First-principles data

silver thioaluminate (AgAlS2) (space group P3m1, trigonal) (-1.6% biaxial strain in the (11-20) plane) was studied in HSE, where its calculated smallest direct gap equals 3.142 eV, its energy relative to the unstrained cell equals 5.131 meV/atom and its mean in-plane stress, positive in tension equals -2.802 GPa. As measured, unstrained AgAlS2 (chalcopyrite, I-42d) has a band gap of 3.13 eV.